Computed values

When hexagonal HfVN<sub>2</sub>(11-20) [P-6m2, hexagonal] (4.4 Å film) is calculated with r2SCAN meta-GGA, the density of states within about 0.2 eV of the Fermi energy is 0.797 states/eV per atom.
We ran DFT (PBE) on a (110) film of CoTi (about 8 Å thick, with Pt for the outermost Ti) and found that its density of states within about 0.2 eV of the Fermi energy is 1.138 states/eV per atom, its spin polarisation near the Fermi level is -52.24 % and its maximum local spin moment is 1.609 μB.